We ran DFT (PBEsol) on the (0001) hexagonal Hg₃Li surface (P6₃/mmc, hexagonal) (9.6 Å film) and found that its WF is 4.07 eV.
When tetragonal BaHf₂O₆Sr (P4/mmm, tetragonal) is calculated with DFT (PBE), the volume is 14.5 Å³ per atom.
We ran DFT (PBEsol) on a film, in (001) orientation, of ordered Hf₀.₅Zr₀.₅O₂ (about 7 Å thick ({100} on the underlying tetragonal axes), with Se for the outermost O) and found that its average nearest-neighbour interatomic distance is 2.176 Å, its z_max − z_min of the atomic positions is 7.790 Å and its distance from a substituted site to the nearest host atom in the film is 2.658 Å.
When tetragonal AuCoZr₄ (I422, tetragonal) is calculated with EAM (force field), the lowest optical phonon frequency at Γ (imaginary shown as negative) is 63.44 cm⁻¹.
When the (110) tetragonal N₂ScY surface (P4/mmm, tetragonal) (9.4 Å film) is calculated with DFT (PBE), the ionization potential (IP) is 3.09 eV.
We ran rev-vdW-DF2 on a two-dimensional crystal of 3R-MoS₂ (R3m, rhombohedral) (2 layers) and found that its cleaving energy is 0.38 J/m^2.
We ran HSE06@PBE on the neutral Si_{C} defect (site 2 of 2) in rhombohedral ordered Ge₀.₅Si₀.₅C (R3m, rhombohedral) (28-atom cell) and found that its theoretical largest gap near E_F is 1.105 eV and its theoretical HOMO-LUMO gap is 1.105 eV.
When the (110) surface of TiPtSi (F-43m) (8.3 Å film) is calculated with rev-vdW-DF2 (remark: doubtful: it includes the strain energy of another functional's geometry), the surface formation energy is 2.34 J/m^2.